Calculated properties

gas-phase reaction SnH2Br2 → SnH2Br + Br by PBE0-D3(BJ) => d(Sn-Br) to the leaving ligand in the reactant 2.466 angstrom, total Wiberg-Mayer bond order to the dissociating ligand 0.89, compliance-based force constant of the bond that breaks 194 N/m, net Bader charge on the leaving group in the reactant -0.51 e, vertical bond dissociation energy, electronic energy only 344 kJ/mol
(100) surface of HfF₄, reaction Hf(C2H5)* + F* + C2H6(g) → Hf(C2H5)2* + HF(g) at a top Hf atom (originally bonded to 6 F), cell area 1.52 nm² by r2SCAN+rVV10 (remark: not checked against measurements) => reaction energy of the ligand uptake step 2.91 eV
low-density a-InGaZnO₄ model with ρ = 5.24 g·cm⁻³, O atom (bonded to 2 In and 2 Zn at 1.99 to 2.26 Å), quenched sample no. 1, free of defects by r2SCAN with semicore states (remark: such values missed their lab check; a learned potential made the glass) => ¹⁷O quadrupole coupling constant (C_Q) -1.62 MHz
InH₂(CO) + H⁻ channel of DEA to gaseous InH₃(CO) by B2GP-PLYP-D3(BJ)//ωB97X-D3(BJ) (remark: not checked against measurements) => thermodynamic threshold energy at 0 K 2.49 eV
interstitial O in amorphous In-Ga oxide (In:Ga = 1:5), at a site where it rests at charge 0 as a peroxide ion, with O bonded to Ga at 1.91 Å, Ga at 2.04 Å, and O bonded to Ga at 2.08 Å, Ga at 2.21 Å by HSE (remark: a learned potential made the glass; not checked against measurements, and a related check on crystals missed; the RPA puts such levels lower in energy; one site in one model; includes a lasting rearrangement of the glass) => (0/2−) level's depth below the conduction band minimum 1.21 eV
wurtzite AlN co-doped with Li (12.5% of cation sites) and Hf (25% of cation sites), cell and ions relaxed to zero stress, single Al₃₀Hf₁₂Li₆N₄₈ SQS cell by DFT-LDA (remark: the same calculation in r2SCAN+rVV10 missed its lab check) => piezoelectric coupling coefficient k_t^2 37.4 %
HfO₂ (Pca2₁), B_{O} center, substitutional site 4a, first coordination shell 3 × Hf and 1 × O, average site-to-neighbour distance 2.21 Å by r²SCAN => r_min(B–O), charge state q = +5 1.45 angstrom, Δr(B) from the lattice site, q = +5 1.66 angstrom, r_min(B–O), charge state q = +1 1.52 angstrom, Δr(B) from the lattice site, q = +1 1.20 angstrom, r_min(B–O), charge state q = 0 1.53 angstrom, Δr(B) from the lattice site, q = 0 0.93 angstrom
NaCl (Fm3̄m), (210) surface plane, Na atom 1.40 Å beneath the outermost atom of a relaxed 1×1 slab, Na–Cl-terminated on both sides, thickness 16.3 Å, interlayer spacing 1.25 Å at the cleavage plane by r²SCAN => vertical shift from the bulk lattice site (positive towards the vacuum) -0.10 angstrom, magnitude of the lateral shift from the unrelaxed bulk position 0.08 angstrom, QTAIM atomic charge 0.88 e, d_min(Na-Cl) 2.697 angstrom
beta-Si₃N₄, Ptᵢ center, charge state -2 by r²SCAN (remark: such values missed their lab check) => N 1s ΔBE (initial state, defective minus perfect crystal, 3-atom average at 2.7 Å from the defect center) -0.90 eV, N 1s ΔBE (initial state, defective minus perfect crystal, 6-atom average at 3.0 Å from the defect center) -1.06 eV, N 1s ΔBE (initial state, defective minus perfect crystal, 2-atom average at 4.3 Å from the defect center) -1.04 eV
one N atom replacing one O atom in amorphous Ga-Zn oxide (Ga:Zn atomic ratio 2:1), O site, originally CN = 4 with r(Ga–O) = 1.85, 2.03 Å and r(Zn–O) = 2.12, 2.15 Å by HISS (remark: a learned potential made the glass; not checked against measurements, and a related check on crystals missed; a single hole may be bound too weakly; one site in one model; includes a lasting rearrangement of the glass) => (+/0) level's depth below the conduction band minimum 1.62 eV, (+/0) level relative to the valence band maximum 2.18 eV
gas-phase reaction Sc(dmap)3 → Sc(dmap)2 + dmap, dmap: 1-dimethylamino-2-propoxo by r2SCAN-D4//PBE0-D3(BJ) (remark: not checked against measurements; the functionals disagree widely) => BDE_298 468.7 kJ/mol
Al(CH₃)I₂(ads) → AlI₂(ads) + CH₃(ads) on Mo(111) by optB88-vdW//rev-vdW-DF2 (remark: the same calculation in rev-vdW-DF2 missed its lab check) => reaction barrier measured from the adsorbed reactant 0.55 eV, transition-state level on the energy profile, with the gas-phase reactant as zero -3.39 eV
C-type Y₂O₃, V_{O} center, spin magnetic moments of 0 and 1 μB in charge states +2 and +1, respectively by r2SCAN + one-dimensional multiphonon theory with HSE06 coupling (remark: from an extrapolated curve; other routes probably dominate; such values missed their lab check badly, and real capture can be far faster) => electron capture cross section by direct multiphonon emission at room temperature for the defect in charge state +2 6.1e-18 cm²
splitting of W(CO)₃* into W(CO)₂* and CO* on the tetragonal WSi₂(112) surface with silicon as the outermost layer by RPBE//rev-vdW-DF2 (remark: this method puts whole depositions too far uphill) => Δ_rE for separately adsorbed species 0.47 eV
C dangling bond (backed by three Si, a C adatom on the hollow site) near the interface of SiO2 on the polar faces of 4H-SiC (model 4), a-SiO₂, 0.4 Å from interface 1 with the Si-terminated (0001) face of 4H-SiC by r²SCAN (remark: one site in one model; shallow levels aren't counted) => trap charge state in equilibrium with E_F at E_v of 4H-SiC 0.00 e, stable charge state at the CBM of 4H-SiC -1 e
In-Ga-Zn oxide (amorphous, 1:3:2 metal atomic ratio), Ga atom (bonded to 4 O at 1.80 to 1.86 Å), quenched sample no. 5, free of defects by r²SCAN (remark: such values missed their lab check; a learned potential made the glass) => ⁷¹Ga quadrupolar coupling constant C_Q -13.5 MHz, quadrupole asymmetry parameter η 0.86
TiN(001)/amorphous HfO₂/TiN(001) with an excess of 5.2 O atoms nm⁻², added F atom (bonded to 4 Ti at 2.23 to 2.31 Å; in the electrode's outer plane) at F on N's site (in the electrode's outer plane) in a stack by r²SCAN (remark: one small model of the interface; the stack has a lower, rebuilt form; includes a wider rearrangement of the stack; atoms move off their sites) => F Bader charge (ground state) -0.84 e
gas-phase dissociative electron attachment e⁻ + HfMe(NMe2)2 → Hf(NMe2)2⁻ + CH3 by ωB97M-V//ωB97X-D3(BJ) (remark: not checked against measurements) => thermodynamic threshold energy at 0 K 3.01 eV
N₂H₄* → 2 NH₂* on acac-precovered Ru(0001) (1.9 acac/nm²), 1.59 nm² cell, acac: acetylacetonate by optB88-vdW//rev-vdW-DF2 (remark: the same calculation in rev-vdW-DF2 missed its lab check on clean surfaces' barriers) => reaction barrier measured from the adsorbed reactant 0.59 eV, reverse activation barrier from the separately adsorbed products 1.66 eV
gas-phase dissociative ionization e⁻ + Ru(allyl)Br(CO)3 → RuBr(CO)3⁺ + allyl + 2 e⁻ by PBE0-D3(BJ)//ωB97X-D3(BJ) (remark: not checked against measurements) => thermodynamic threshold energy at 0 K 10.44 eV
missing O atom near the interface of Al₂O₃ with 4H-SiC(0001), C-face (0001̄) 4H-SiC/a-Al₂O₃ interface 2, site 5.3 Å into the Al₂O₃, bonded to 3 Al by HSE (remark: one site in one model; not converged with the cell's size; a lower structure may be missing; this method missed its lab check; includes rebonding) => offset ΔQ of the potential energy minima in the configuration coordinate diagram, +2/0 10.4 amu^½ Å
amorphous SiO₂ with 4.1 OH/nm², bis(cyclopentadienyl)cobalt adsorbed on a full inhibitor layer of bis(dimethylamino)dimethylsilane (bound by SiMe2(NMe2)2 + H* → SiC4H12N* + C2H7N; 2.1 per nm²), supercell area of 1.45 nm² by r2SCAN+rVV10 (remark: one patch of a glass that a learned potential made; the slab has a lower form) => minimum H(molecule)–O(surface) distance 2.48 angstrom, z-position of the precursor Co relative to the top heavy atom of the undisturbed layer 1.0 angstrom, sum of the Bader net atomic charges over the adsorbed molecule 0.01 e
elementary step CH₃CH₂OH* + I* → CH₃CH₂O* + HI* on Cu(111) by RPBE//rev-vdW-DF2 (remark: not checked against measurements) => Δ_rE for separately adsorbed species 1.63 eV
N dangling bond (backed by three Ga) with added H near the interface of Al2O3 on GaN(0001), 1.3 Å into the GaN from its (0001̄) nitrogen-face interface with Al₂O₃ (interface 2) by HSE (remark: one site in one model; shallow levels aren't counted; a lower structure may be missing) => charge state stable throughout the band gap of GaN 0.00 e
bare W(110), reaction Mo(NMe2)4 → Mo(NMe2)3* + NMe2* (Mo(NMe2)4 = tetrakis(dimethylamido)molybdenum) at a full inhibitor layer of aniline (bound by aniline → C6H6N* + ½ H2; 2.0 per nm²), 1.48 nm² cell, gas at 10 Pa by transition-state theory on rev-vdW-DF2//r2SCAN+rVV10 (remark: not checked against measurements; its electronic state is in doubt; with estimated vibrations) => log10 of the rate constant from the adsorbed state in s⁻¹ at 250 °C -11.3
stack of α-In2Se3 (fourfold side down), α-In2Se3 (fourfold side down) and α-In2Se3 (fourfold side up) (bottom to top) in AbBcA BaAcB AcBbA stacking, site order: bottom to top, uppercase = anion by HSE06 on r2SCAN+rVV10 geometries (remark: not checked against measurements) => theoretical VBM–CBM gap 0.16 eV
adlayer of NH on the Si-terminated (101̄2) surface of TaSi₂, A = 1.53 nm² by r2SCAN+rVV10//rev-vdW-DF2 (remark: not checked against measurements) => adlayer formation energy per adsorbate at 0.7/nm², with gaseous NH₃ and H₂ as reference states -1.13 eV
interstitial O in amorphous In-Zn oxide (In:Zn = 1:1), at a site where it rests at charge 0 as a peroxide ion, with O bonded to Zn at 1.99 Å, Zn at 2.16 Å, In at 2.21 Å, and O bonded to Zn at 2.12 Å, Zn at 2.19 Å, In at 2.30 Å by HSE06 (relaxed in HSE06) (remark: a learned potential made the glass; not checked against measurements, and a related check on crystals missed; one site in one model) => (0/−) level's depth below the conduction band minimum 0.29 eV, (0/−) level relative to the valence band maximum 1.83 eV
Al(N(CH₃)₂)2* + TiI₄* → Al(N(CH₃)₂)2I* + TiI₃* on the Al-terminated γ-TiAl(110) surface by optB88-vdW//rev-vdW-DF2 (remark: the same calculation in rev-vdW-DF2 missed its lab check; an adsorbed state has a lower form, perhaps behind a barrier; the program warned about an electronic state; close to its periodic image, so may depend on the cell's size; a lower minimum lies just before the saddle; the top lies below the separated reactants or products) => activation barrier with respect to the separately adsorbed reactants -1.22 eV
gaseous Fe(C2H4)(CO)4, name: tetracarbonyl(ethylene)iron by B2GP-PLYP-D3(BJ)//ωB97X-D3(BJ) (remark: not checked against measurements; spin-contaminated) => anion vertical detachment energy (anion consists of loosely bound fragments) 2.55 eV
amorphous In-Ga-Zn oxide (In:Ga:Zn = 1:4:1), O atom (neighbours Ga at 1.87 Å (which has 4 O), Ga at 1.91 Å (4 O), Ga at 1.95 Å (4 O); 2.6 Å from the defect) at an O vacancy (charge +1; the missing O was bonded to 3 Ga; nearest metals Ga at 1.7 Å, Ga at 2.0 Å, Ga at 2.1 Å, Ga at 2.8 Å and Ga at 3.4 Å) by r²SCAN (remark: a learned potential made the glass; this form is never the stable one in HSE06) => s-projected atomic spin population (PAW sphere) 0.005 electrons, on-site p spin magnetisation within the PAW radius 0.040 electrons
removal of one chlorine atom from an isolated SnCl₃(NiPr₂) molecule to leave SnCl₂(NiPr₂) by r2SCAN-D4//ωB97X-D3(BJ) (remark: not checked against measurements) => dissociation energy at 0 K 3.13 eV